| formula | case | method | remark | XPS chemical shift of C 1s referenced to C bonded to 3 H and one N in TEMAHf vapor [eV] |
|---|---|---|---|---|
| dried amorphous SiO2, with strained, exposed Si and 1.4 free OH per nm² | C atom (in C3H8N; bonded to 3 H and N; one of 2 alike) of reacted Hf(NEtMe)4 (split into C6H16HfN2 (on O and Si) and 2 × C3H8N (on Si)), coverage 0.69 per nm² | HSE06 ΔSCF on r2SCAN+rVV10 geometries | not checked against measurements; one small patch, and a learned potential made the glass; the surface is metastable, as it has a lower form; other products may be lower | 0.14 |